crystal & system & method & remark & detachment energy of hydrogen as a free atom, with the charge state staying at +1 [eV] & BE vs. free H atom (E_F at 4H-SiC VB edge, positive = bound) [eV] & H binding energy relative to the gas-phase atom (positive when bound, E_F midway between the VBM and CBM of 4H-SiC) [eV] \\
\hline
N on C's site with added H near the interface of nitrided SiO2 on the polar faces of 4H-SiC & 1.4 Å deep on the 4H-SiC side of interface 1, nitrided SiO2/Si-face 4H-SiC(0001) & hybrid DFT (HSE06) & one site in one model; its depth differs with its charge; not checked against measurements & 0.36 & 3.20 & 1.64 \\